[GGA-PBE] AlN₃Y₂ (C2/m): formation enthalpy = -1.2 eV/atom
[r²SCAN] CuAu-ordered Ga₀.₅Al₀.₅N (remark: doubtful: it includes the strain energy of another functional's geometry): formation enthalpy = -1.2 eV/atom
[r²SCAN] HfLaNO₂ (Pmma): formation enthalpy = -3.1 eV/atom
[PBE+D3(BJ)] ScSe₂Te₂V (P6̄m2): formation enthalpy = -0.7 eV/atom
[PBEsol+D3] BiCu₆In (Pmm2) (remark: doubtful: it includes the strain energy of another functional's geometry): formation enthalpy = 0.1 eV/atom
[PET-MAD-S 1.6+D3(BJ) (machine-learned potential)] Ga2AlSb3 (Cm), Cm order: formation enthalpy = -0.2 eV/atom
[GGA-PBEsol] bixbyite O₃Y₂: formation enthalpy = -3.7 eV/atom [expt.: formation enthalpy = -1906.7 kJ/mol]
[optB88-vdW] Mo₂ReS₈W (Imm2): formation enthalpy = -1.0 eV/atom
[SevenNet-l3i5 (machine-learned potential)] FeSi (P6₃/mmc), initial structure: NiAs type: formation enthalpy = -0.4 eV/atom [expt.: FeSi (cubic, P213): formation enthalpy = -80.4 kJ/mol]
[LDA] TiTaO4 (Cmmm): formation enthalpy = -3.2 eV/atom
[RPBE] CdZnSeTe (P3m1): formation enthalpy = -0.5 eV/atom
[MACE-MPA-0 (machine-learned potential)] O₆PbSc₂Sn (R32): formation enthalpy = -2.4 eV/atom
[GGA-PBE] ordered In₀.₅Ga₀.₅N (Cm): formation enthalpy = -0.3 eV/atom
[LDA] ScInH2F2 (R3m) (remark: doubtful: it includes the strain energy of another functional's geometry): formation enthalpy = -1.6 eV/atom
[LDA] ordered Ta₀.₅Nb₀.₅W₂ (F4̄3m) (remark: doubtful: it includes the strain energy of another functional's geometry): formation enthalpy = 0.1 eV/atom
[rev-vdW-DF2] gamma-GeTe: formation enthalpy = -0.1 eV/atom [expt.: GeTe (R3m): formation enthalpy = -32.64 kJ/mol (298 K)]
[r²SCAN] Al₆N₅P (P31m): formation enthalpy = -1.3 eV/atom
[GGA-PBE] PtCu (Pm-3m) (remark: doubtful: it includes the strain energy of another functional's geometry): formation enthalpy = -0.1 eV/atom
[GGA-PBE] GaO₃Sc (R32) (remark: doubtful: it includes the strain energy of another functional's geometry): formation enthalpy = -2.6 eV/atom
[r²SCAN] Cd₂OTe (P3m1) (remark: doubtful: it includes the strain energy of another functional's geometry): formation enthalpy = -0.6 eV/atom
[vdW-DF-C09] BiO₄Ta (P4̄m2) (remark: doubtful: it includes the strain energy of another functional's geometry): formation enthalpy = -2.2 eV/atom
[r²SCAN] ordered W₀.₅Mo₀.₅Se₀.₂₅Te₁.₇₅ (Pm) (remark: doubtful: it includes the strain energy of another functional's geometry): formation enthalpy = -0.2 eV/atom
[GGA-PBEsol] CaFeO2 (P4/mmm): formation enthalpy = -2.1 eV/atom
[optB86b-vdW] AsCdCs₄P (R3m): formation enthalpy = -0.4 eV/atom